Simulation summary

Crystal & Space group & Case & Theory & Remark & Binding energy (positive if they attract) (S_O(+6) + F_i(-1) → S_O–F_i(+5)) [eV] \\
\hline
monoclinic HfO2 & P21/c & S on O's site next to interstitial F & DFT-r2SCAN & S_O–F_i(+5) can rearrange into a lower defect; the host may rearrange around S_O–F_i(+5); S_O–F_i(+5) may not be converged; S_O–F_i can rearrange into a lower defect; the host may rearrange around S_O(+6); S_O(+6) may not be converged; F_i can rearrange into a lower defect & 2.86 \\